A Pd dopant on a Si site in Cr3Si-type Mo₃Si (25% Pd doping) was studied in r²SCAN, where its a-axis length equals 4.908 Å, its mean dopant–neighbour distance over the 12 closest atoms equals 2.768 Å and its volume change per atom equals 1.392 %.